| crystal | symmetry | system | method | result |
|---|---|---|---|---|
| Mn$_{2}$CoGe | F$\bar{4}$3m | at 16 GPa | DFT-LDA | electronic density of states near the Fermi level (within about 0.2 eV) 0.866 states/eV per atom; Fermi velocity averaged over the Fermi surface 1.370 10⁵ m/s; spin polarization near E$_{F}$ 83.15 %; largest atomic spin magnetic moment 2.286 μB |
| Hf3B2N | P-3m1 | +2.4% uniaxial strain along [0001] | HSE | electronic density of states near the Fermi level (within about 0.2 eV) 0.270 states/eV per atom; strain-induced change in total energy 6.882 meV atom⁻¹; applied uniaxial stress (σ > 0 for tension) 6.833 GPa |